Simulation summary

compound & symmetry & system & theory & remark & net magnetic moment μ [μB per atom] \\
\hline
tetragonal CuRu & P4/mmm & on the lattice of RuIr & WC & doubtful & 0.00 \\
tetragonal GaCo$_{2}$FeC & P4/mmm & - & DFT (PBEsol) & - & 0.19 \\